Q: What does DFT-HSE06 give for Ga2Al4As5P (space group P3m1)?
A: The calculated min. direct gap is 1.917 eV.

Task: estimate the PBEsol+D3 result for C3H20N4O10 (space group #42) (at 2 GPa).
Answer: calculated min. direct gap 5.418 eV